IrNaCsCl₆ (No. 149) was studied in r2SCAN+rVV10, where its absolute value of the spin moment μS at the Ir site (SOC included) equals 0.11 Bohr magnetons.
Within DFT-r2SCAN, NbPt (Pmma) is found to have an absolute value of the spin moment μS at the Nb site (SOC included) of 0.32 Bohr magnetons.
bilayer iridate Ir₂Sr₃O₇ (No. 139) was studied in DFT-r2SCAN, where its absolute value of the spin moment μS at the Ir site (SOC included) equals 0.24 Bohr magnetons.
Within DFT-r2SCAN, IrPdLi₄O₆ (No. 5) is found to have an absolute value of the spin moment μS at the Ir site (SOC included) of 0.19 Bohr magnetons and a total ms (with SOC) of 0.42 μB per formula unit.
Within DFT-r2SCAN, AlFr₂F₆ (No. 225) is found to have an absolute value of the spin moment μS at the F site (SOC included) of 0.14 Bohr magnetons.
Within DFT-r2SCAN, IrBaF₆ (No. 166) is found to have an absolute value of the spin moment μS at the Ir site (SOC included) of 0.06 Bohr magnetons and a total ms (with SOC) of 0.11 μB per formula unit.
Within DFT-r2SCAN, IrRb₂Cl₂F₄ (No. 12) is found to have an absolute value of the spin moment μS at the Ir site (SOC included) of 0.34 Bohr magnetons.
Within r2SCAN+rVV10, IrF₄ (No. 64) is found to have an absolute value of the spin moment μS at the Ir site (SOC included) of 0.14 Bohr magnetons and a total ms (with SOC) of 0.28 μB per formula unit.
MnNaIBr₂ (No. 11) was studied in r2SCAN+U+rVV10, where its absolute value of the spin moment μS at the Mn site (SOC included) equals 4.52 Bohr magnetons.
Within DFT-r2SCAN, IrTi₂Ba₄O₁₀ (No. 64) is found to have an absolute value of the spin moment μS at the Ir site (SOC included) of 0.12 Bohr magnetons.
pyrochlore iridate Ir₂Lu₂O₇ was studied in DFT-r2SCAN, where its absolute value of the spin moment μS at the Ir site (SOC included) equals 0.37 Bohr magnetons.
Within r2SCAN+U, RhMnSbO₆ (No. 15) is found to have an absolute value of the spin moment μS at the Mn site (SOC included) of 3.53 Bohr magnetons, an absolute value of the spin moment μS at the Rh site (SOC included) of 0.43 Bohr magnetons and a total ms (with SOC) of 3.01 μB per formula unit.
PuCd₂MgO₆ (No. 146) was studied in r2SCAN+U, where its absolute value of the spin moment μS at the Pu site (SOC included) equals 0.01 Bohr magnetons and its total ms (with SOC) equals 0.01 μB per formula unit.
NiHg₂Tl₂Cl₈ (No. 12) was studied in r2SCAN+U+rVV10, where its absolute value of the spin moment μS at the Ni site (SOC included) equals 1.68 Bohr magnetons.
Within DFT-r2SCAN, Ir₃RhBa₂O₁₂ (No. 5) is found to have an absolute value of the spin moment μS at the Rh site (SOC included) of 0.24 Bohr magnetons and a total ms (with SOC) of 0.40 μB per formula unit.
NaAg2IrCl8 (P2/m) was studied in r2SCAN+rVV10, where its absolute value of the spin moment μS at the Ir site (SOC included) equals 0.07 Bohr magnetons.